Simulation summary

We ran transition-state theory on HSE06-D3(BJ)//r²SCAN+rVV10 on the reaction O-[C3H9Si]* + InCp → O-In* + [C3H9Si]C5H5 (InCp = (cyclopentadienyl)indium) at a full inhibitor layer of (dimethylamino)trimethylsilane (bound by SiMe3(NMe2) + H* → SiC3H9* + C2H7N; 2.8 per nm²) on a-SiO2 with an OH site density of 4.1 sites/nm² (A = 1.45 nm², P = 10 Pa) (remark: not checked against measurements; one patch of a glass that a learned potential made; the slab has a lower form; with estimated vibrations) and found that its log10 of the rate constant of the reaction from the adsorbed state in s⁻¹ (250 °C) is -10.9.
When the fluorinated MgO(111) surface (13.1 bridging F/nm²) after substitution of 1.1 O/nm² with 2 F per O (surface unit cell of 0.92 nm²) is calculated with r²SCAN+rVV10 (remark: a rebuilt layer, which a real surface needn't reach), the highest occupied level of the slab's upper half (relative to vacuum) is -8.51 eV and the lowest unoccupied level of the slab's upper half (relative to vacuum) is -3.19 eV.